When the elementary step H2(ads) + I(ads) → HI(ads) + H(ads) on Mo(321) is calculated with RPBE//rev-vdW-DF2 (remark: not checked against measurements), the ΔEr (each adsorbed species calculated separately) is 1.36 eV.

When the reaction OH* + aniline → NHPh* + H2O (surface group's replacement) on hexagonal wurtzite ZnO(0001) surface hydroxylated with 5.6 bridge-bonded OH per nm² (1.08 nm² surface cell) is calculated with r²SCAN+rVV10 (remark: not checked against measurements; the polar slab has an unscreened field), the reaction energy at the most stable site found, from separated reactants to separated products is -0.15 eV.

We ran rev-vdW-DF2//r²SCAN+rVV10 on the etch step CCl4(g) → CCl3 (near the surface, with no covalent bond to it) + Cl (on 1 Co and 1 Si) (CCl4 breaking its C-Cl bond) on bare CoSi2(111), ending in a Si-Co-Si trilayer (1.10 nm² cell) (remark: not checked against measurements; the path was followed in a higher electronic state) and found that its reaction energy from the separated reactants to the product is -0.63 eV.

We ran r²SCAN+rVV10 on the reaction HfCl4 → HfCl3* + Cl* at a full inhibitor layer of trimethylamine (bound by NMe3 → C3H8N* + ½ H2; 3.2 per nm²) on bare (0001) face of ruthenium (1.57 nm² supercell) (remark: not checked against measurements; the inhibitors move aside, over an unknown barrier) and found that its ΔE_rxn (separated reactants → adsorbed products) is -2.05 eV.

When the reaction BH2* → BH* + H* (decomposition of an adsorbed fragment; the group's H moves to a surface Ge atom that is two bonds from its site, and its B atom bonds to a surface Sn atom that is bonded to its site) at the two atoms of one dimer (Ge-BH2 and Sn-H) on otherwise bare Ge(001)-(2×1) (2.56 nm² surface cell) is calculated with RPBE//r²SCAN+rVV10 (remark: not checked against measurements; the surface rearranged as it relaxed), the reaction energy, E(products) − E(reactants) is 0.99 eV and the ΔE_rxn, product at the best site found is 0.25 eV.

We ran optB88-vdW//rev-vdW-DF2 on the elementary step HI(ads) + F(ads) → HF(ads) + I(ads) on W(110) (remark: not checked against measurements) and found that its ΔEr (each adsorbed species calculated separately) is -0.73 eV.

When the reaction Si-CH3 + NH3 → Si-NH2 + CH4 of one molecule with one Si-CH3 bond in amorphous carbon-doped silicon oxide (SiCOH) with a methyl/Si molar ratio of two thirds (represented by Si27C18O45H54) (for one 1.83 Å Si–C bond selected for low product energy, attacked Si coordinated by 3 O and 1 C, leaving C by 3 H and 1 Si, at 110°, 111° and 113° to the breaking bond) is calculated with rev-vdW-DF2 on r²SCAN+rVV10 geometries (remark: the same calculation in r2SCAN+rVV10 missed its lab check on reaction energies; the glass is a bond-switching model), the reaction energy ΔE (from the isolated molecule and bare glass, byproduct released as gas, negative if favorable) is -0.76 eV.

When the reaction Rh(CO)* → Rh* + CO* on Si-terminated MnP-type RhSi(011) (axes b < a < c) is calculated with rev-vdW-DF2 (remark: this method puts whole depositions too far uphill), the ΔEr (each adsorbed species calculated separately) is 0.85 eV.

When the reaction N-H* + AlMe3 → N-AlMe2* + CH4 (first ligand exchange) on AlN(10-10) surface terminated by one NH2 per top-layer Al and one H per top-layer N (0.93 nm² surface cell) is calculated with r²SCAN+rVV10 (remark: not checked against measurements; other bonds change too), the energy change on going from the separated reactants to the separated products is -1.27 eV and the ΔE_rxn from the separated reactants to the adsorbed products, prior to desorption is -1.21 eV.

When the elementary step CH3C(O)O* → CH2C(O)O* + H* on O-covered Ir(111) with 9.7 preadsorbed O atoms per nm² (surface cell area 1.03 nm²) is calculated with RPBE//rev-vdW-DF2 (remark: not checked against measurements; the layer rearranges into a higher form than its reference, and a lower one may exist; the search may have missed a lower arrangement of the layer), the ΔEr (each adsorbed species calculated separately) is 1.78 eV.

When the formation of HiPr-amd* and HCOO* from iPr-amd* and HCOOH* on the Cu(111) facet (HiPr-amd: N,N'-diisopropylacetamidine, iPr-amd: N,N'-diisopropylacetamidinate) is calculated with rev-vdW-DF2 (remark: not checked against measurements), the ΔEr (each adsorbed species calculated separately) is -0.55 eV.

We ran RPBE//rev-vdW-DF2 on the surface dissociation step CH3C(CH)OH* + * → CH3C(CH)O* + H* on Al/Rh-terminated RhAl(110) (remark: not checked against measurements) and found that its ΔEr (each adsorbed species calculated separately) is -0.59 eV.

When the reaction CH3NCCH2* → CH2CNCH2* + H* on Si-terminated NiSi2(111) is calculated with RPBE//rev-vdW-DF2 (remark: not checked against measurements), the ΔEr (each adsorbed species calculated separately) is 0.67 eV.

We ran optB88-vdW//r²SCAN+rVV10 on the reaction O-H* + Si3H8 → O-SiH2(SiH3)* + SiH4 on methylated amorphous SiO2 (a model of SiOCH), with 2.8 Si-CH3 and 1.4 OH per nm² (1.45 nm² cell) (remark: not checked against measurements; one patch of a glass that a learned potential made; the slab may have a lower form) and found that its ΔE_rxn (separated reactants → adsorbed products) is -1.46 eV, its ΔEr for non-interacting reactants going to non-interacting products is -1.25 eV and its byproduct desorption energy, E_des is 0.21 eV.

We ran RPBE//rev-vdW-DF2 on *Al(CH3)I2 → *AlI2 + *CH3 on the Al-terminated (110) facet of Al3Ta (remark: this method puts whole depositions too far uphill) and found that its ΔEr (each adsorbed species calculated separately) is 0.35 eV.

When splitting of chemisorbed MoCl5 into adsorbed MoCl4 and a chlorine adatom on Si-terminated Mo3Si(110) is calculated with optB88-vdW//rev-vdW-DF2 (remark: this method puts whole depositions too far uphill), the ΔEr (each adsorbed species calculated separately) is -0.45 eV.

When the surface reaction TaCl5* + Si* → TaCl4* + SiCl* on the Si-terminated TaSi2(10-12) surface is calculated with optB88-vdW//rev-vdW-DF2 (remark: this method puts whole depositions too far uphill), the ΔEr (each adsorbed species calculated separately) is -0.21 eV.

We ran RPBE//r²SCAN+rVV10 on the etch step (*NH)2(*O)Si(OH) + HF(g) → (*NH)2SiF(OH) + *OH (HF breaking the Si-O back bond, with a neighbouring group of the surface as the proton's relay) on amorphous Si2N2O terminated with 1.7 NH2, 3.4 OH and 3.4 NH groups per nm² (at the silicon atom that originally has 1.62 and 1.66 Å Si-O bonds and 1.70 and 1.73 Å Si-N bonds, losing the 1.66 Å bond, 1.18 nm² per cell) (remark: not checked against measurements; its edge-sharing tetrahedra may be unusually reactive; one patch of a glass that a learned potential made; one site of one small amorphous model; the surface is metastable, as it has a lower form) and found that its reaction energy from separated reactants to product is -0.28 eV.

When ScCl3* + AlCl2* -> AlCl3* + ScCl2* on Al/Sc-terminated Al3Sc (111) is calculated with rev-vdW-DF2 (remark: this method puts whole depositions too far uphill), the ΔEr (each adsorbed species calculated separately) is 0.88 eV.

When the dissociation of adsorbed CH3OH to adsorbed CH3 and OH on the Rh(111) surface with CO preadsorbed at a coverage of 9.9 nm⁻² (surface cell area 1.01 nm²) is calculated with r²SCAN+rVV10//rev-vdW-DF2 (remark: not checked against measurements; the slab's lower magnetic state isn't used), the ΔEr (each adsorbed species calculated separately) is 0.45 eV.

We ran HSE06-D3(BJ)//r²SCAN+rVV10 on the reaction Cl* + H* → HCl(g) (recombinative desorption) at neighbouring atoms of two dimers in one row (Si-Cl and Si-H) on otherwise clean silicon (001)-2×1 surface with one antimony atom just beneath the site (2.36 nm² surface cell) (remark: not checked against measurements; its electronic state is in doubt) and found that its ΔE_rxn (separated products) is 2.88 eV, its pre-desorption reaction energy (to adsorbed products) is 2.41 eV and its E_des (product) is 0.47 eV.

When the reaction AsH2* + H* → AsH* + H2(g) (elimination from an adsorbed fragment; the group's H leaves with the other site's H) at neighbouring atoms of two dimers in one row (Si-AsH2 and Si-H) on H-terminated Si(001)-(2×1) except at the reaction site (2.36 nm² surface cell) is calculated with HSE06-D3(BJ)//r²SCAN+rVV10 (remark: not checked against measurements; the path's product lies well above the lowest), the pre-desorption reaction energy (to adsorbed products) is 2.05 eV.

We ran RPBE//rev-vdW-DF2 on CH2N(C)CHC* → CH2NC* + CHC* on Ni-terminated δ-Ni2Si(100) (lattice parameters b < a < c) (remark: not checked against measurements) and found that its ΔEr (each adsorbed species calculated separately) is -0.80 eV.

When the reaction Nb-O + H2O → Nb-OH + H-O of one molecule with one Nb-O bond in non-crystalline Nb2O5 (a single typical 2 Å bond between the attacked Nb (bound to 6 O) and the leaving O (bound to 2 Nb, bond angle 163°)) is calculated with r²SCAN on r²SCAN+rVV10 geometries (remark: the same calculation in r2SCAN+rVV10 missed its lab check on reaction energies; a learned potential made the glass; other bonds change too; the search is unsure in glasses with a metal; the attacked bond doesn't fully break), the E(product) − E(empty glass) − E(free molecule) is 0.42 eV.

When the reaction Ru(C6H6)(chd) → Ru(chd)* + C6H6* (Ru(C6H6)(chd) = (benzene)(1,3-cyclohexadiene)ruthenium) at a full inhibitor layer of aniline (bound by aniline → C6H6N* + ½ H2; 4.5 per nm²), less one molecule per cell, on clean (100) surface of TiN (1.78 nm² supercell) is calculated with rev-vdW-DF2//r²SCAN+rVV10 (remark: not checked against measurements), the ΔE_rxn (separated reactants → adsorbed products) is 0.42 eV.

When the reaction [C4H10O3P]H* + Hf(NMe2)4 → [C4H10O3P]Hf(NMe2)3* + HNMe2 (Hf(NMe2)4 = tetrakis(dimethylamido)hafnium) at a full inhibitor layer of butylphosphonic acid (bound by BuPO3H2 + OH* → PC4H10O3* + H2O; 3.4 per nm²) on non-crystalline TiO2 with 4.1 surface OH groups per square nanometer (1.46 nm² supercell) is calculated with optB88-vdW//r²SCAN+rVV10 (remark: not checked against measurements; one patch of a glass that a learned potential made), the ΔE_rxn (separated reactants → adsorbed products) is -2.27 eV.

We ran ωB97M-V//r²SCAN+rVV10 on the reaction [C2H5O]* + MoO2Cl2 → Cl* + [C2H5O]MoO2Cl at a full inhibitor layer of ethanol (bound by EtOH + OH* → C2H5O* + H2O; 4.7 per nm²) on non-crystalline Ta2O5 with 4.7 surface OH groups per square nanometer (1.27 nm² supercell) (remark: not checked against measurements; one patch of a glass that a learned potential made; the slab has a lower form) and found that its ΔEr for non-interacting reactants going to non-interacting products is 0.20 eV.

When Mo(C6H6)(NH2)* → Mo(NH2)* + C6H6* on the Mo/N-terminated β-Mo2N(001) surface is calculated with optB88-vdW//rev-vdW-DF2 (remark: this method puts whole depositions too far uphill), the ΔEr (each adsorbed species calculated separately) is -0.33 eV.

When the reaction HfCp(NMe2)3 → Hf(C5H5)(NMe2)2* + NMe2* (dissociative adsorption) on bare monoclinic HfO2(-111) (1.31 nm² cell) is calculated with HSE06-D3(BJ)//r²SCAN+rVV10 (remark: not checked against measurements), the reaction energy relative to the separated reactants is -3.14 eV and the energy change from the separated reactants to the product, at the best site located is -4.19 eV.

When the reaction C2H5* + H* → C2H6(g) (recombinative desorption) at two neighbouring top atoms (Ga-C2H5 and Ga-H) on otherwise H-covered GaN(0001) (H on three top atoms in four, 1.05 nm² cell) is calculated with rev-vdW-DF2//r²SCAN+rVV10 (remark: not checked against measurements), the ΔE_rxn (separated products) is 1.99 eV, the pre-desorption reaction energy (to adsorbed products) is 1.65 eV and the E_des (product) is 0.35 eV.

When the surface reaction NO(ads) → N(ads) + O(ads) on Co/Si-terminated CoSi(100) is calculated with r²SCAN+rVV10//rev-vdW-DF2 (remark: not checked against measurements; the energy of spin polarization is rev-vdW-DF2's; the slab's lower magnetic state isn't used), the ΔEr (each adsorbed species calculated separately) is -1.61 eV.

When the dissociation of adsorbed HCOOH into adsorbed CHOH and O on Co(0001) is calculated with r²SCAN+rVV10//rev-vdW-DF2 (remark: not checked against measurements), the ΔEr (each adsorbed species calculated separately) is -0.03 eV.